{"formula": "InGaZnO4 (amorphous, quench rate = 3 K/ps)", "case": "O atom (bonded to 2 Ga and 1 Zn; 3.24 Å from the defect) at an O vacancy holding one H (charge -1; as H on metal; the missing O was bonded to 1 In, 1 Ga and 2 Zn; nearest metals Ga at 1.7 Å, Zn at 1.9 Å, In at 2.4 Å, Zn at 2.5 Å and Ga at 3.5 Å)", "xc": "r²SCAN", "remark": "such values missed their lab check; a learned potential made the glass; it may ionize in a larger cell; metals trap two of the electrons, and in HSE06 such forms are almost never as stable as charge +1", "¹⁷O quadrupole coupling C_Q (eQV_zz/h) [MHz]": 4.35, "electric-field-gradient (EFG) asymmetry η": 0.43}